Computed values

amorphous InGaZnO₄ generated with a cooling rate of 270 K/ps, O atom (bonded to 1 In, 1 Ga and 1 Zn; 2.53 Å from the defect) at an O vacancy holding two H (charge 0; as two H on metals; the missing O was bonded to 1 In, 1 Ga and 2 Zn; nearest metals Ga at 1.8 Å, Zn at 2.0 Å, In at 2.2 Å, Zn at 2.3 Å and In at 3.6 Å) | LAK on r²SCAN geometries (remark: such values missed their lab check; a learned potential made the glass; the sign means little, as η is near 1) | C_Q(¹⁷O) -4.27 MHz